DFT results

At the rev-vdW-DF2 level, the reaction Ru(C2H5)Cp(CO)2* → Ru(cyclo[CCHCHCHCH])(C2H5)(CO)2* + H* on Ru(10-15) precovered with 8.9 CO per nm² (1.69 nm² cell) (remark: this method missed its lab check on clean surfaces' barriers; the barrier may be far too high, as the path may not begin at the reactant's lowest pose; it binds differently on the clean surface) shows a transition-state destabilisation relative to the clean surface, both energies referenced to the gas (positive = less stable) of 1.92 eV.